DFT results

Task: estimate the r²SCAN+U result for HfMn₂O₆W (P1, #1).
Answer: formation energy -2.51 eV atom⁻¹

Q: What does r²SCAN+rVV10 give for As₄Te₄ (C2/c, #15) (nonmagnetic calculation)?
A: The formation energy is 0.07 eV atom⁻¹.

Q: What does r²SCAN+rVV10 give for Ni₂SiTe₄ (P3̄m1, #164)?
A: The formation energy is -0.22 eV atom⁻¹.

Task: estimate the r²SCAN+U result for Ni2PtO4 (Pbam).
Answer: formation energy -0.99 eV atom⁻¹

Task: estimate the HSE result for marcasite LiO2 (Pnnm).
Answer: formation energy -0.89 eV atom⁻¹

Q: What does r²SCAN+rVV10 give for Pt₂Se₄Zr (P2₁/m, #11)?
A: The formation energy is -0.85 eV atom⁻¹.

Q: What does r²SCAN give for LiV4TlC42S8 (P3)?
A: The formation energy is -0.26 eV atom⁻¹.

Task: estimate the r²SCAN result for Ag3InHfO5 (P21/m).
Answer: formation energy -1.50 eV atom⁻¹

Q: What does r²SCAN+rVV10 give for PZn (P4₂/mnm, #136) (nonmagnetic calculation)?
A: The formation energy is -0.27 eV atom⁻¹.

Q: What does r²SCAN+rVV10 give for Cu₂N₄SiSn₃ (P4̄2₁m, #113)?
A: The formation energy is -0.21 eV atom⁻¹.

Task: estimate the r²SCAN result for AlC₄Ti₈ (I4/m, #87).
Answer: formation energy -0.74 eV atom⁻¹

Task: estimate the r²SCAN result for anti-La2O3-type trimagnesium dinitride.
Answer: formation energy -0.79 eV atom⁻¹
As measured, Mg3N2 (cubic, Ia-3) has a formation enthalpy of -461 kJ/mol.

Q: What does r²SCAN give for HgNaTi (P2₁/m, #11)?
A: The formation energy is -0.14 eV atom⁻¹.

Q: What does r²SCAN give for SiSnTi (P3̄m1, #164)?
A: The formation energy is -0.24 eV atom⁻¹.

Q: What does r²SCAN+rVV10 give for BiCoS₅Y (P2₁, #4)?
A: The formation energy is -0.99 eV atom⁻¹.

Task: estimate the r²SCAN result for Ag2ZrGa (I4/mmm).
Answer: formation energy -0.12 eV atom⁻¹